First-principles data

[r2SCAN+rVV10] AsTeSe₄ [C2/m], (111̄) surface: surface energy = 0.3 J/m2
[HSE] K₃SbS₄ [Cmc2₁]: theoretical band gap = 3.4 eV
[r²SCAN] MnFeGa [Pnma]: volume = 13 Å³/atom
[HSE] Hf₇TaO₁₆ [P1]: theoretical band gap = 1.4 eV
[r²SCAN] ZrNb₂Fe₉ [P3m1], (0001) surface, slab: large: adsorption energy of F by r2SCAN = -2.009 eV
[r²SCAN] BaScCl₅ [C2/c], (131) surface: ionization energy = 7.6 eV
[r²SCAN] ZrMn₂ [R3̄m]: net magnetic moment = 0.7 μB/atom
[r²SCAN] Li₃Pd [Fm3̄m], (110) surface: surface energy = 0.7 J/m2
[r²SCAN] Fe₂Ni₃ [C2/m]: formation energy = -0.1 eV/atom
[the study of a defect (r2SCAN, against HSE06's band edges)] y-Y₂Si₂O₇, Cᵢ center: defect's formation energy in mid-gap, under the growth that favours it = 5.60 eV, interstitial's formation energy in mid-gap, from its element = 5.60 eV
[r²SCAN] ZrOsP [P6̄2m], Hᵢ center (remark: in a cell of 18 atoms): binding energy of one added H atom = -0.22 eV, volume that one added H atom takes up = 5.3 Å³
[r2SCAN, harmonic] Ir₂Ge₅ [C2/c]: lowest optical phonon at Γ (negative if imaginary) by r2SCAN = 67 cm⁻¹, highest phonon at Γ without the LO shift by r2SCAN = 269 cm⁻¹, lowest phonon among the waves that double the cell (negative if imaginary) by r2SCAN = 40 cm⁻¹, most imaginary phonon (negative, or 0 if there is none) by r2SCAN = 0 cm⁻¹, top of the phonon spectrum by r2SCAN = 272 cm⁻¹, mean phonon frequency by r2SCAN = 156 cm⁻¹